Compound; Case; Method; Remark; Result
an extra Sn atom in amorphous Ni50Zr50; relaxed from the largest voids, mean over sites; r²SCAN; "this method missed its lab check; a learned potential made the glass; some hops end in hardly any well; single hops understate the barrier to diffusion"; smallest single-jump activation barrier 1.10 eV
Ge dangling bond with mixed back-bonding (two Si, one Ge) near SiO₂-covered relaxed Si₀.₅Ge₀.₅(001); 1.4 Å into the Si0.5Ge0.5 from interface 1, total charge +1, reaction: Ge-H + H in a bond of the channel → bare Ge + H2; HISS + transition-state theory with a kT/h prefactor; "one path at one site in one model; the same calculation in HSE06 missed its lab check"; "log10(k_f/s⁻¹) with zero-point energy correction at 125 °C 2.5; log10(k_f/s⁻¹) with zero-point energy correction at 400 °C 7.0; log10 k_−1 (k_−1 in s⁻¹, reverse step, ZPE-corrected) at 125 °C 1.9; log10 k_−1 (k_−1 in s⁻¹, reverse step, ZPE-corrected) at 400 °C 6.6"
non-crystalline ZnSnO₃; reaction Sn-O + H2O → Sn-OH + H-O of one molecule with one Sn-O bond, single site picked for low TS energy, d(Sn–O) = 2.15 Å, attacked Sn coordination 6 O, leaving O coordination 2 Sn + 1 Zn, angles to the bond at that O = 102°, 103°; rev-vdW-DF2 on r2SCAN+rVV10 geometries; "barely checked against measurements; a learned potential made the glass; other bonds change too; probably about 0.2 eV too low, to judge by coupled cluster on molecules; the search is unsure in glasses with a metal; the attacked bond doesn't fully break"; "barrier height ΔE‡ relative to the infinitely separated molecule and glass 0.54 eV; barrier height from the molecule's lowest-energy configuration adjacent to the bond 0.71 eV"
F/HfN(100) with 7.4 F atoms nm⁻² adsorbed on the originally clean surface; reaction HF(g) → F(surface) + 1/2 H2(g), 0.81 nm² surface cell; RPBE//r2SCAN+rVV10; "not checked against measurements; r2SCAN+rVV10's magnetism here may be an artefact"; ΔE_r averaged over coverage from 0 to this value -2.05 eV